Computed values

r2SCAN on HSE06 geometries predicts that the C_O-Cl_O complex in β-Ga2O3 (charge 0, spin 1/2, on the O site with 3 Ga at a mean 1.91 Å and the O site with 4 Ga at a mean 2.01 Å, about Cs symmetry, nucleus: O with 3 Ga at 1.83 to 1.96 Å, 2.85 Å from the atom with the most spin, mean of 2 alike) (remark: this charge is never the stable one) has a CQ(¹⁷O) of 6.36 MHz and a net spin within the atom's Voronoi cell of 0.028 electrons.
HSE06 gives an In_Hf center in o-HfO2 in Pca21 (charge -2, spin 1/2, about C1 symmetry, nucleus: O with 3 Hf at 2.08 to 2.17 Å, 2.53 Å from the atom with the most spin) (remark: this charge is never the stable one; the electron may be partly the host's own; the sign means little, as η is near 1) a CQ(¹⁷O) of -1.32 MHz and a nuclear quadrupole coupling asymmetry η of 0.91.
r2SCAN on HSE06 geometries gives vanadium substituting for Al in corundum (Al2O3) (charge 0, spin 1, about C3 symmetry, nucleus: O with 3 Al at 1.85 to 1.99 Å and 1 V at 2.03 Å, 2.03 Å from the atom with the most spin, mean of 3 alike) a CQ(¹⁷O) of 2.35 MHz and a net spin within the atom's Voronoi cell of 0.016 electrons.
DD-PBE0 on HSE06 geometries gives the Cl_O-Ta_Zr complex in monoclinic O2Zr (charge 0, spin 1, on the O site with 3 Zr at a mean 2.09 Å, about C1 symmetry, nucleus: O with 3 Zr at 2.15 to 2.21 Å and 1 Ta at 2.16 Å, 2.16 Å from the atom with the most spin) (remark: the sign means little, as η is near 1) a CQ(¹⁷O) of -0.76 MHz.
r2SCAN on HSE06 geometries predicts that the N_O-N_O complex in quartz-type GeO2 (charge -1, spin 1/2, about C1 symmetry, nucleus: O with 2 Ge at 1.74 to 1.76 Å, 2.88 Å from the atom with the most spin) (remark: this charge is never the stable one) has a CQ(¹⁷O) of -7.16 MHz and a net spin within the atom's Voronoi cell of 0.005 electrons.
PBEsol on HSE06 geometries gives a Fe_Hf center in HfO4Si in I41/amd (charge 0, spin 3, about C1 symmetry, nucleus: O with 1 Si at 1.63 Å, 1 Fe at 1.99 Å and 1 Hf at 2.23 Å, 1.99 Å from the atom with the most spin, mean of 2 alike) (remark: the ground state is unsure; not a gapped ground state in this method; the sign means little, as η is near 1) a CQ(¹⁷O) of 2.91 MHz.